Calculated properties

[HSE06-D3//r2SCAN+rVV10] HfCp2Me2 adsorbed on Si(100)-(2×1), with one Cl on each dimer atom, coverage 0.85 × 10¹⁴ cm⁻², molecular state (remark: not checked against measurements; at best metastable, as a reacted form is lower in r2SCAN+rVV10): adsorption energy (negative if bound) = -0.57 eV
[r2SCAN on r2SCAN+rVV10 geometries] a-HfO2 (6.7 OH/nm²), surface Hf atom (bonded to 6 O, and to N of the adsorbate; 3.0 Å below the adsorbate-free surface's top heavy atom) beside reacted Sn(NMe2)4 (turned into C8H25N4Sn (with H from the slab, on Hf and O)), adsorbed at a surface density of 0.84 × 10¹⁴ per cm² (remark: one small patch, and a learned potential made the glass; other products may be lower): Bader charge of Hf (ground state) = 2.66 e, Bader charge of Hf (with the core hole, counting its charge) = 2.78 e
[CCSD(T)//PBE0-D3(BJ)] gas-phase reaction Lu(OiPr)3 → LuH(OiPr)2 + Me2CO (remark: not checked against measurements): reaction enthalpy at 298 K = 221.0 kJ/mol
[GGA-PBEsol] TiSi2 [Fddd], Ti randomly substituted for Si, c = 6.2/100 per lattice site, or 9% relative to Si sites only: root-mean-square displacement of the atoms from their lattice sites = 0.10 Å, largest principal strain against the perfect crystal at equal volume (in any cell, uncertain by up to 2 points) = 1.4 %
[HSE06 (partly with r2SCAN force constants) + T-matrix and Boltzmann transport] C [Fd-3m], substitutional Gd dopant (Gd_C), charge state -1, free-carrier scattering neglected (remark: the same calculation in r2SCAN missed its lab check on dopants that give free carriers; from a small supercell, whose images affect the defect strongly): threshold defect concentration (lowering the lattice thermal conductivity at 300 K by 10%) = 5.1e+17 cm⁻³, threshold defect concentration (lowering the lattice thermal conductivity at 300 K by 50%) = 1.3e+19 cm⁻³
[HISS] interstitial O in amorphous InGaZnO4, at a site where it rests at charge 0 as a peroxide ion, with O bonded to Zn at 1.97 Å, Zn at 2.02 Å, In at 2.52 Å, and O bonded to Ga at 1.92 Å, In at 2.23 Å, Fermi level at the conduction band minimum, against ½O2 (remark: a learned potential made the glass; not checked against measurements, and a related check on crystals missed; a single hole may be bound too weakly; one site in one model; a lower form of another sort isn't counted): formation energy (charge -1) = 0.13 eV
[RPBE//rev-vdW-DF2] reaction of adsorbed MoCl4 with adsorbed SiH3 to form adsorbed MoCl3 and SiH3Cl on Mo(110) (remark: this method puts whole depositions too far uphill): reaction energy (each species adsorbed separately) = 0.76 eV
[r2SCAN+rVV10] H-covered Ge(111), reaction SiCl4(g) + H* → SiCl3* + HCl(g) (exchange with a surface group; the two bonds swap partners) at a surface Ge atom, periodic surface cell, 1.25 nm²: Si-Ge distance at the transition state (a bond that the reaction forms) = 2.98 Å, Cl-H distance at the transition state (a bond that the reaction forms) = 1.80 Å, Si-Cl distance at the transition state (a bond that the reaction breaks) = 2.86 Å, Ge-H distance at the transition state (a bond that the reaction breaks) = 1.94 Å, lower bound on the transition state's imaginary frequency = 713 cm-1